quartz (SiO2) (space group P3221), F on the O site adjacent to F on the O site, charge -1, spin 1/2, about C1 symmetry, nucleus: F with 1 Si at 1.58 Å, part of the defect, 3.09 Å from the atom with the most spin
functional: PBEsol on HSE06 geometries
remark: this charge is never the stable one
Voronoi spin population of the atom: 0.001 electrons

4H-SiC, Cr on the Si site, 4H polytype, charge -1, spin 3/2, on the quasi-cubic site of Si, about Cs symmetry, nucleus: Si with 4 C at 1.85 to 1.91 Å, 3.12 Å from the atom with the most spin, mean of 2 alike
functional: DFT-HSE06
Voronoi spin population of the atom: 0.012 electrons
s-orbital spin population in the atom's PAW sphere: 0.003 electrons
p-orbital spin population in the atom's PAW sphere: 0.005 electrons

β-Si3N4 (space group P63/m), S on the N site, charge -2, spin 1/2, on the N site with 3 Si at a mean 1.74 Å, about C1 symmetry, nucleus: Si with 4 N at 1.69 to 1.75 Å, 5.46 Å from the atom with the most spin
functional: PBEsol on HSE06 geometries
remark: this charge is never the stable one
Voronoi spin population of the atom: 0.006 electrons

diamond cubic Si (space group Fd-3m), Ga on Si's site next to In on Si's site, charge -1, spin 1/2, about C3v symmetry, nucleus: Si with 4 Si at 2.35 to 2.36 Å, 3.65 Å from the atom with the most spin, mean of 3 alike
functional: DFT-HSE06
Voronoi spin population of the atom: 0.031 electrons
s-orbital spin population in the atom's PAW sphere: 0.003 electrons
p-orbital spin population in the atom's PAW sphere: 0.011 electrons
d-projected spin magnetization within the atom's PAW sphere: 0.001 electrons

monoclinic HfO2 (space group P21/c), interstitial Fe atom, charge +1, spin 3/2, about Ci symmetry, nucleus: Fe with 4 O at 2.01 to 2.04 Å and 2 Hf at 2.48 Å, part of the defect and with the most spin
functional: DD-PBE0 on HSE06 geometries
Voronoi spin population of the atom: 2.919 electrons

zincblende SiGe, interstitial H atom adjacent to C on the Si site, an ordered alloy, charge 0, spin 1/2, about C3v symmetry, nucleus: Si with 4 Ge at 2.39 to 2.40 Å, 5.81 Å from the atom with the most spin, mean of 3 alike
functional: DFT-HSE06
Voronoi spin population of the atom: 0.025 electrons
s-orbital spin population in the atom's PAW sphere: 0.003 electrons
p-orbital spin population in the atom's PAW sphere: 0.008 electrons

diamond-cubic Ge (space group Fd-3m), vacancy of Ge next to a vacancy of Ge, at the measured lattice, charge -1, spin 1/2, about Cs symmetry, nucleus: Ge with 4 Ge at 2.45 to 2.54 Å, 3.97 Å from the atom with the most spin, mean of 2 alike
functional: r²SCAN on HSE06 geometries
remark: this charge is never the stable one; may be spin-contaminated
Voronoi spin population of the atom: 0.031 electrons

Si2N2O (space group Cmc21), vacant N site adjacent to O on the N site, charge +1, spin 1/2, about C1 symmetry, nucleus: Si with 1 O at 1.62 Å and 2 N at 1.71 to 1.73 Å, 3.31 Å from the atom with the most spin
functional: DFT-HSE06
remark: this charge is never the stable one
Voronoi spin population of the atom: 0.159 electrons
s-orbital spin population in the atom's PAW sphere: 0.026 electrons
p-orbital spin population in the atom's PAW sphere: 0.051 electrons
d-projected spin magnetization within the atom's PAW sphere: 0.010 electrons